Simulation summary

Q: What does hybrid DFT (HSE06) give for scandium nickel antimonide (Sc2NiSb) in Amm2?
A: The bulk modulus B0 is 95 GPa.

Q: What does DFT (r2SCAN) give for Ga3AlN4 in Amm2 (+3% uniaxial strain along [001], other dimensions held)?
A: The energy relative to the unstrained structure is 8.549 meV/atom and the applied uniaxial stress (σ > 0 for tension) is 8.424 GPa.